Calculated properties

Compound & Symmetry & Theory & Result \\
\hline
Gd$_3$InO & Pm$\bar{3}$m & r2SCAN+rVV10 & volume 22.3 Å³/atom \\
MnP-type PdSi & Pnma & r2SCAN & shear modulus 67 GPa; Young's modulus 178 GPa \\